Simulation summary

crystal	space group	method	remark	energy of mixing from PbIn2O4 and PbGa2O4 in the Fd-3m structure [meV/atom]
ordered PbIn1.5Ga0.5O4	R-3m	DFT (LDA)	doubtful: it includes the strain energy of another functional's geometry	-11.26